Within r²SCAN+rVV10, a 6-layer stack of BN in Ab Ca Ab Bc Ab Bc stacking (anion positions in capital letters, lowest atomic plane first) (remark: not checked against measurements) is found to have an average electrostatic potential at the atoms of layer 5 relative to those of layer 4 (layers numbered from the bottom) of -118.9 mV, a 2D electron density gained by layer 5 from layer 4 beneath it of 3.29 ×10¹² cm⁻², an average electrostatic potential at the atoms of layer 6 relative to those of layer 5 (layers numbered from the bottom) of 90.4 mV and a 2D electron density gained by layer 6 from layer 5 beneath it of -3.00 ×10¹² cm⁻².